First-principles data

HSE06 gives Cs2GeCl6 (No. 225) a calculated ε(lowest unoccupied) − ε(highest occupied) of 3.524 eV.

LDA gives O-site F (FO) in CaHgOS (No. 186) (with 25% fluorine and +1.6% equibiaxial strain parallel to (0001) in the ordered crystal's frame) a calculated ε(lowest unoccupied) − ε(highest occupied) of 0.000 eV.

LDA gives GaAlAsSb (No. 25) (-3% (001) epitaxial strain, {001} in tetragonal indexing) a calculated ε(lowest unoccupied) − ε(highest occupied) of 0.000 eV.

LDA gives C-site B (BC) (site 3 of 3) in ordered Sn0.2Si0.8C (No. 119) (20% B substitution) a calculated ε(lowest unoccupied) − ε(highest occupied) of 0.000 eV.